First-principles data

Formula, Symmetry, System, Theory, Result
ZrNbMn3Zn, P-3m1, -, r²SCAN, density 7.25 g/cm³; cohesive energy 4.00 eV/atom; states at Fermi level 0.80 per eV per atom
VMoF8, "P-1, #2", -, r²SCAN+U+rVV10, density 3.59 g/cm³; energy above competing phases 6 meV/atom
antimony monoiodide, "C2/m, #12", spin polarization neglected, r²SCAN+rVV10, density 5.40 g/cm³; cohesive energy 2.34 eV/atom
CuHfO3, P21, -, r²SCAN, density 8.26 g/cm³; energy above competing phases 115 meV/atom; cohesive energy 6.23 eV/atom
ZnGa2O2, "P21/c, #14", -, r²SCAN, density 5.50 g/cm³; energy above competing phases 35 meV/atom; cohesive energy 3.95 eV/atom; states at Fermi level 0.05 per eV per atom
Zn2GeN2, Pc, -, r²SCAN, density 5.80 g/cm³; energy above competing phases 156 meV/atom; cohesive energy 3.39 eV/atom; states at Fermi level 0.01 per eV per atom
ScTaO3S, P-1, -, r²SCAN+rVV10, density 6.03 g/cm³; energy above competing phases 70 meV/atom; cohesive energy 7.00 eV/atom
InIrO, P-3, no spin, r²SCAN, density 12.38 g/cm³; cohesive energy 5.00 eV/atom; states at Fermi level 0.299 per eV per atom